First-principles data

## an isolated pair of neutral Sc and Ta atoms, lowest electronic state found, positive if the Ta end is positive
scalar-relativistic r2SCAN results
dipole moment μ at an interatomic distance of 1.3 Å: -0.70 D
dipole moment μ at an interatomic distance of 1.4 Å: -1.12 D
dipole moment μ at an interatomic distance of 1.5 Å: -1.52 D
dipole moment μ at an interatomic distance of 1.6 Å: -1.94 D
dipole moment μ at an interatomic distance of 1.8 Å: -3.90 D
dipole moment μ at an interatomic distance of 2 Å: -3.49 D

## gaseous Al(CH3)2(NH2)
ωB97X-D3(BJ) results
net dipole moment: 0.51 D

## isolated neutral As–Hf atom pair, lowest electronic state located, positive if the negative end points away from Hf
scalar-relativistic r2SCAN results
dipole moment μ at an interatomic distance of 0.8 Å: 3.58 D
dipole moment μ at an interatomic distance of 0.9 Å: 0.60 D
dipole moment μ at an interatomic distance of 1 Å: 0.98 D
dipole moment μ at an interatomic distance of 1.1 Å: 1.27 D
dipole moment μ at an interatomic distance of 1.2 Å: 1.40 D
dipole moment μ at an interatomic distance of 1.3 Å: -0.90 D

## gaseous GaCl(NH2)2, name: diamidochlorogallium
ωB97M-V without VV10//ωB97X-D3(BJ) results
net dipole moment: 2.76 D

## gaseous Cu(SiH3)
ωB97X-D3(BJ) results
net dipole moment: 3.42 D

## gaseous Zn(SiCl3)(C2H5)
ωB97X-D3(BJ) results
net dipole moment: 2.83 D

## isolated neutral Cr–I atom pair, lowest electronic state located, positive if the negative end points away from I
scalar-relativistic r2SCAN results
dipole moment μ at an interatomic distance of 0.7 Å: -0.39 D
dipole moment μ at an interatomic distance of 0.8 Å: -2.86 D
dipole moment μ at an interatomic distance of 0.9 Å: -1.71 D
dipole moment μ at an interatomic distance of 1 Å: -0.19 D
dipole moment μ at an interatomic distance of 1.1 Å: -0.17 D
dipole moment μ at an interatomic distance of 1.2 Å: -0.13 D

## gaseous SF5Br, name: bromopentafluorosulfur
ωB97M-V without VV10//ωB97X-D3(BJ) results
net dipole moment: 0.86 D

## gaseous ClCO, name: chloroformyl radical
ωB97M-V without VV10//ωB97X-D3(BJ) results
net dipole moment: 0.62 D

## gaseous Hf(C15H27NSi)(C5H5)(Me) (C15H27NSi has SMILES Cc1c(C)c(C)[c-]([Si](C)(C)[N-]C(C)(C)C)c1C), from the crystal with space group Pna21, 4 formula units per primitive cell, hypothetical packing copied from the Zr analogue, an ordered model of a disordered crystal
rev-vdW-DF2 results
permanent electric dipole moment (μ): 1.65 D
average Hf–N bond length: 2.120 angstrom
average Hf–C bond length: 2.509 angstrom

## isolated neutral Ni–Kr atom pair, lowest electronic state located, positive if the negative end points away from Kr
scalar-relativistic r2SCAN results
dipole moment μ at an interatomic distance of 2 Å: 1.38 D
dipole moment μ at an interatomic distance of 2.2 Å: 2.78 D
dipole moment μ at an interatomic distance of 2.4 Å: 2.46 D
dipole moment μ at an interatomic distance of 2.6 Å: 2.07 D
dipole moment μ at an interatomic distance of 2.8 Å: 1.65 D

## gaseous [CaCl2]2
PBE0-D3(BJ) results
permanent electric dipole moment: 11.10 D
E_HOMO: -7.57 eV
calculated HOMO–LUMO gap: 5.31 eV
zero-point energy (ZPE): 13.8 kJ/mol
entropy at 298 K and standard pressure: 416 J/(mol K)
strongest infrared absorption peak, harmonic wavenumber: 303 cm⁻¹